[GW (G0W0 from PBEsol)] tetragonal TiWO5 in I4mm, tetragonal, under an applied pressure of 16 GPa: calculated band gap = 2.38 eV
[LDA] cubic Ta4FeS8 in F-43m, cubic: calculated band gap = 0.00 eV
[PBEsol] ZrGeSi2O8 in Cmm2: calculated band gap = 2.41 eV
[PBE] rhombohedral CdHgAsF in R3m, rhombohedral: calculated band gap = 0.00 eV
[LDA] TaWSe4, two-dimensional structure, in-plane strain: +0.75%, biaxial: calculated band gap = 0.00 eV
[rSCAN] trigonal PbSiGe2 in P3m1, trigonal, in the unit cell of SnSiGe2: calculated band gap = 0.00 eV
[SCAN] tetragonal LaLuAl2O6 in I-42m, tetragonal: calculated band gap = 4.36 eV
[RPBE] orthorhombic ZrTi7N4 in Amm2, orthorhombic, uniaxial [001] strain of -3%: calculated band gap = 0.00 eV
[HSE06] orthorhombic PVO4 in Cmmm, orthorhombic (remark: not the ground state): calculated band gap = 0.00 eV
[LDA] monoclinic Ru2CoNiSi8 in C2/m, monoclinic, under biaxial strain of -1% in the (001) plane: calculated band gap = 0.00 eV
[r2SCAN] orthorhombic Hg2ZnTe3 in Imm2, orthorhombic, under biaxial strain of +1.5% in the (010) plane (remark: doubtful: so small a gap may close between the k-points): calculated band gap = 0.04 eV
[PBE0] A-type Y2O3 in P-3m1, trigonal: calculated band gap = 6.56 eV [experimental value: Y2O3 (Ia-3): band gap = 5.6 eV (approximate)]
[revTPSS] tetragonal MgZn5Bi4 in P-42m, tetragonal: calculated band gap = 0.00 eV
[PW91] cubic perovskite KZnF3 in Pm-3m, cubic, uniaxial [001] strain of -1.6%: calculated band gap = 3.71 eV
[GFN1-xTB (tight binding)] monoclinic Ge2Si3 in C2/m, monoclinic, under biaxial strain of +2% in the (001) plane: calculated band gap = 0.20 eV
[HSE06@PBE] Na2CO3 in C2/m: calculated band gap = 6.00 eV
[RPBE] orthorhombic Pd2GeSi in Pmc2_1, orthorhombic: calculated band gap = 0.00 eV
[HSE06@PBE] fluorite-type SiO2 in Fm-3m: calculated band gap = 3.64 eV [experimental value: SiO2 (phase not stated): band gap = 9.0 eV (300 K)]
[HSEsol] alpha-cristobalite GeO2 in P4_12_12, tetragonal: calculated band gap = 5.06 eV [experimental value: GeO2 (rutile, P42/mnm): band gap = 4.68 eV]
[HSEsol] monoclinic In6Al2N7Sb in Cm, monoclinic: calculated band gap = 0.00 eV
[LDA] GaAlAsSb in P3m1, -1.6% biaxial strain in the (0001) plane: calculated band gap = 0.44 eV
[PBE] Ti3AlC2 in P63/mmc: calculated band gap = 0.00 eV [experimental value: band gap = 0 eV (MAX phase, a metal, no gap)]
[PBEsol0] LiPbI3 in Pm-3m: calculated band gap = 2.49 eV
[PBE] orthorhombic Sc3Ta3Bi2 in Amm2, orthorhombic, under an applied pressure of 2 GPa: calculated band gap = 0.00 eV
[PBEsol] trigonal GeSi2 in P3m1, trigonal, uniaxial [0001] strain of +1%: calculated band gap = 0.40 eV
[PBE] tetragonal KNaTa2O6 in P4/mmm, tetragonal, under biaxial strain of +2.4% in the (110) plane: calculated band gap = 2.03 eV
[PBE0@PBE] tetragonal Sr2ZrHfO6 in P4/mbm, tetragonal: calculated band gap = 6.46 eV
[HSE06@PBE] hexagonal LuAlO3 in P6_3/mmc, hexagonal: calculated band gap = 5.52 eV
[LDA] hexagonal BAs in P6_3/mmc, hexagonal, under an applied pressure of 3 GPa: calculated band gap = 0.00 eV [experimental value: BAs (zincblende, F-43m) at ambient pressure: band gap = 1.82 eV]
[PBE] Zr2Se3S3, two-dimensional structure, in-plane strain: +2%, biaxial: calculated band gap = 0.72 eV
[GW (G0W0 from PBE)] GaN, under biaxial strain of +0.75% in the (0001) plane: calculated band gap = 2.71 eV [experimental value: unstrained GaN (wurtzite, P63mc): band gap = 3.4 eV (at Γ)]
[PBEsol] MgNb3 in Pm-3m: calculated band gap = 0.00 eV